DFT (r2SCAN) predicts that a random solid solution of Co₀.₂₅Ni₀.₇₅Si [P2₁3, No. 198] has a mixing energy of -17.4 meV/atom, an interaction parameter of -0.186 eV per shared site, a density of 6.61 g/cm³ and a volume above Vegard's law of -0.6 %.

DFT (r2SCAN) predicts that a (101̄) slab of Nb1 Rh1 [P2/m, No. 10] (Nb-terminated, with Rh beneath and, on the other side, Rh-terminated, with Nb beneath) has a mean surface energy of 2.49 J/m² and a mean tensile surface stress averaged over directions of 1.8 N/m.

hybrid DFT (HSE06) gives C on Si's site next to a vacancy of Si in diamond cubic Si [Fd-3m] (remark: the host may rearrange around v_Si(-2)) a binding energy (positive if they attract) (C_Si(0) + v_Si(-2) → C_Si–v_Si(-2)) of 0.46 eV.

r2SCAN+rVV10 gives a self-trapped electron in AgMg2AlSe4 [I-42m] (remark: no self-trapped carrier was found) a trapping energy of 0.00 eV.

r2SCAN+rVV10 gives Nb2 Pd1 S2 Se4 [C2/m, No. 12] an exfoliation energy of 23.4 meV/Å², an exfoliation energy of 82 meV/atom, a layer states at Fermi level of 0.18 per eV per atom, a layer band overlap of 0.46 eV and a layer work function of 5.47 eV.

DFT (r2SCAN) predicts that a (011) slab of Bi1 Ca1 O5 V1 [Pbca, No. 61] (O-terminated, with CaV beneath) has an outer atoms move out from slab middle (O) of 0.19 Å.

hybrid DFT (HSE06) predicts that a La-for-Sr substitution in S4 Sr1 Y2 [Cmcm, No. 63] has a transition level above valence band (+1/0) of 2.22 eV and a transition level below conduction band (+1/0) of 0.02 eV.

RPA+ on r2SCAN's orbitals predicts that F hopping between interstitial positions in tungsten(IV) selenide (WSe₂) (bulk 2H, singly negative) (remark: r2SCAN's barrier changed by -0.10 eV from the smaller supercell to the larger, so it may not be converged in the cell's size; this method missed its lab check) has a migration barrier (within the (0 0 1) plane) of 1.36 eV.

r2SCAN with HSE06 band edges gives a vacant Hf site in orthorhombic-I hafnium dioxide [Pbca, No. 61] a transition level above valence band (-3/-4) of 2.10 eV and a transition level below conduction band (-3/-4) of 3.87 eV.

hybrid DFT (HSE06) gives a (100) slab of tetragonal perovskite TiSnO₃ (SnO-terminated, with TiO₂ beneath, from the bulk band edges) an electron affinity of 2.84 eV.

DFT (r2SCAN) predicts that a (100) slab of Au1 Ca4 Sn3 [P4/mmm, No. 123] (terminated by half a plane of Ca, with AuSn₃ beneath) has a work function of 2.73 eV.

r2SCAN with HSE06 band edges gives an O self-interstitial in smithsonite (zinc(II) carbonate) (at the chemical potential limit most favorable to the defect) a formation energy with Fermi level in mid gap of 3.78 eV.